Formula  System  Functional  Remark  log10 of the fractional coverage of physisorbed or chemisorbed intact molecules in equilibrium with the gas at 250 °C, not counting reactions
bare Cu(111)  (1,3-cyclohexadiene)(methylcyclopentadienyl)iridium adsorbed on a full inhibitor layer of aniline (bound by aniline → C6H6N* + ½ H2; 5.4 per nm²), 1.48 nm² cell, gas at 10 Pa  transition-state theory on r2SCAN+rVV10  not checked against measurements; with estimated vibrations  -10.3